Calculated properties

- TaAl3 (I4/mmm), D022 structure, in shear on (010) along [100], other stresses relaxed: RPBE true shear stress (at 1.4% shear strain) 1.78 GPa, true shear stress (at 3.5% shear strain) 4.42 GPa, true shear stress (at 7% shear strain) 8.64 GPa, true shear stress (at 10.5% shear strain) 12.5 GPa, true shear stress (at 14% shear strain) 15.8 GPa, true shear stress (at 17.5% shear strain) 18.5 GPa
- LiTaO3 (R3c), LiNbO3-type structure, in shear on (0001) along [1-100], other stresses relaxed: GGA-PBEsol true shear stress (at 15.8% shear strain) 8.06 GPa, true shear stress (at 17.5% shear strain) 7.53 GPa
- cubic Si (Fd$\bar{3}$m), shear plane (111), shear direction [11$\bar{2}$], remaining stresses zero: r²SCAN true shear stress (at 21% shear strain) 8.23 GPa, true shear stress (at 24.5% shear strain) 8.64 GPa, true shear stress (at 28% shear strain) 9.03 GPa, true shear stress (at 31.5% shear strain) 9.21 GPa, true shear stress (at 35% shear strain) 9.25 GPa, true shear stress (at 38.5% shear strain) 9.24 GPa
- SrTiO3 (Pm-3m), cubic perovskite structure, in shear on (001) along [110], other stresses relaxed: GGA-PBEsol (remark: in r2SCAN the structure is unstable, or nearly so, even before it's strained) true shear stress (at 21% shear strain) 23.7 GPa, true shear stress (at 24.5% shear strain) 27.0 GPa, true shear stress (at 28% shear strain) 29.8 GPa, true shear stress (at 31.5% shear strain) 31.3 GPa, true shear stress (at 35% shear strain) 31.7 GPa, true shear stress (at 38.5% shear strain) 31.0 GPa
- AlN (P6$_3$mc), ordered Mg-for-Al substitution (1 per 8 Al sites), wurtzite, charge-neutral Al$_7$MgN$_8$ supercell, space group P3m1, (10$\bar{1}$0)[$\bar{1}$2$\bar{1}$0] shear, other stress components relaxed: GGA-PBEsol true shear stress (at 1.4% shear strain) 1.06 GPa, true shear stress (at 3.5% shear strain) 2.73 GPa, true shear stress (at 7% shear strain) 5.68 GPa, true shear stress (at 10.5% shear strain) 8.43 GPa, true shear stress (at 14% shear strain) 10.6 GPa, true shear stress (at 17.5% shear strain) 11.9 GPa
- tetragonal MoSi$_2$ (I4/mmm), C11b-type, pure shear on (110) along [1$\bar{1}$1] (other stresses relaxed) with a constant 2 GPa hydrostatic tensile preload, stress and strain zeroed at the preload: RPBE true shear stress (at 21% shear strain) 25.6 GPa, true shear stress (at 24.5% shear strain) 26.4 GPa, true shear stress (at 28% shear strain) 26.0 GPa, true shear stress (at 31.5% shear strain) 23.9 GPa
- cubic Nb (Im$\bar{3}$m), shear plane (001), shear direction [100], remaining stresses zero: GGA-PBEsol true shear stress (at 14% shear strain) 4.51 GPa, true shear stress (at 17.5% shear strain) 6.73 GPa, true shear stress (at 21% shear strain) 9.18 GPa, true shear stress (at 24.5% shear strain) 11.6 GPa, true shear stress (at 28% shear strain) 13.7 GPa, true shear stress (at 29.8% shear strain) 14.3 GPa
- hexagonal ZnO (P6$_3$mc), wurtzite, (11$\bar{2}$2)[11$\bar{2}$$\bar{3}$] shear, all other stress components relaxed: GGA-PBEsol true shear stress (at 1.4% shear strain) 0.64 GPa, true shear stress (at 3.5% shear strain) 1.60 GPa, true shear stress (at 7% shear strain) 3.15 GPa, true shear stress (at 10.5% shear strain) 4.52 GPa, true shear stress (at 14% shear strain) 5.52 GPa, true shear stress (at 16.4% shear strain) 5.82 GPa
- hexagonal WC (P$\bar{6}$m2), WC-type phase, under pure shear stress on (10$\bar{1}$0) along [$\bar{1}$2$\bar{1}$0]: r²SCAN true shear stress (at 21% shear strain) 41.8 GPa, true shear stress (at 24.5% shear strain) 44.3 GPa, true shear stress (at 28% shear strain) 44.7 GPa, true shear stress (at 31.5% shear strain) 43.5 GPa
- cubic Mo (Im$\bar{3}$m), shear plane (123), shear direction [11$\bar{1}$], remaining stresses zero: GGA-PBEsol true shear stress (at 21% shear strain) 18.0 GPa, true shear stress (at 24.5% shear strain) 18.4 GPa, true shear stress (at 26.2% shear strain) 18.2 GPa, true shear stress (at 28% shear strain) 17.3 GPa
- InP (F-43m), under a constant hydrostatic pressure of 4 GPa, in shear on (111) along [11-2], other stresses relaxed, stress and strain counted from the hydrostatic state: r²SCAN true shear stress (at 21% shear strain) 3.37 GPa, true shear stress (at 24.5% shear strain) 3.60 GPa, true shear stress (at 28% shear strain) 3.79 GPa, true shear stress (at 31.5% shear strain) 3.88 GPa, true shear stress (at 35% shear strain) 3.87 GPa, true shear stress (at 38.5% shear strain) 3.83 GPa
- TiN (Fm-3m), under a constant hydrostatic pressure of 4 GPa, in shear on (110) along [1-10], other stresses relaxed, stress and strain counted from the hydrostatic state: RPBE (remark: past the first instability in r2SCAN) true shear stress (at 14% shear strain) 25.8 GPa, true shear stress (at 17.5% shear strain) 27.8 GPa, true shear stress (at 21% shear strain) 28.2 GPa, true shear stress (at 24.5% shear strain) 27.5 GPa
- Ge (Fd-3m), ordered alloy with Si on 1 of 8 Ge sites, neutral Ge7Si cell of symmetry P-43m, in shear on (111) along [11-2], other stresses relaxed: GGA-PBEsol true shear stress (at 21% shear strain) 4.92 GPa, true shear stress (at 24.5% shear strain) 4.97 GPa, true shear stress (at 28% shear strain) 4.96 GPa, true shear stress (at 31.5% shear strain) 4.72 GPa
- TaN (Fm-3m), in shear on (110) along [1-10], other stresses relaxed: r²SCAN (remark: in r2SCAN the structure is unstable, or nearly so, even before it's strained) true shear stress (at 14% shear strain) 22.8 GPa, true shear stress (at 17.5% shear strain) 21.6 GPa
- cubic GaAs (F$\bar{4}$3m), shear plane (111), shear direction [11$\bar{2}$], remaining stresses zero: r²SCAN true shear stress (at 21% shear strain) 5.50 GPa, true shear stress (at 24.5% shear strain) 5.94 GPa, true shear stress (at 28% shear strain) 6.18 GPa, true shear stress (at 31.5% shear strain) 6.32 GPa, true shear stress (at 35% shear strain) 6.37 GPa, true shear stress (at 38.5% shear strain) 6.34 GPa
- cubic Cu (Fm$\bar{3}$m), shear plane (111), shear direction [$\bar{1}$$\bar{1}$2], remaining stresses zero: r²SCAN (remark: past the first instability in r2SCAN) true shear stress (at 14% shear strain) 7.07 GPa, true shear stress (at 17.5% shear strain) 8.60 GPa, true shear stress (at 21% shear strain) 9.68 GPa, true shear stress (at 24.5% shear strain) 10.2 GPa, true shear stress (at 28% shear strain) 10.3 GPa, true shear stress (at 31.5% shear strain) 10.0 GPa